First-principles data

r²SCAN predicts that Sr6Si4Sb7Se [P-1] (middle pair) has a shortest distance between the two Se atoms of 4.759 Å.
r2SCAN+D3(BJ) gives In6Te7Se [C2/m, monoclinic] (near pair) a shortest distance between the two Se atoms of 4.208 Å.